| crystal | space group | method | remark | mean electron effective mass [electron masses] |
|---|---|---|---|---|
| BeCd3Te3Se | R3m, No. 160 | r2SCAN | - | 0.13 |
| RbK3Tl2I6 | C2, No. 5 | r2SCAN | doubtful | 0.50 |
| Ca8N2Bi2TeSe | Amm2, No. 38 | LDA | - | 0.30 |
| SrCO3 (strontium carbonate) | R3m, No. 160 | MS-PBEl | - | 0.85 |
| Ga7N3SbAs3 | R3, No. 146 | r2SCAN | - | 0.06 |
| SnZn4Se5 | Imm2, No. 44 | PBEsol | - | 0.69 |
| Ca2HfS4 | I4/mmm | r2SCAN | doubtful | 0.27 |
| KCd2InTeSe3 | Cm, No. 8 | r2SCAN | - | 0.15 |
| Cu3TaSe3Te | R3m | r2SCAN | - | 1.03 |
| Al2Ga2PAs2Sb | P1, No. 1 | r2SCAN+rVV10 | - | 0.19 |
| K2Li2MgZnTe4 | Cm, No. 8 | r2SCAN | - | 0.22 |
| ZnCdGa4O8 | C2/m | HISS | - | 0.28 |
| Rb2Pt | Fm-3m, No. 225 | WC | - | 0.59 |
| Sr2P2O7 | C2/m | PBEsol | - | 0.49 |
| In2Al3P3As2 | R3m, No. 160 | PBEsol | - | 0.36 |
| RbBaP | P63/mmc, No. 194 | PBEsol | - | 0.28 |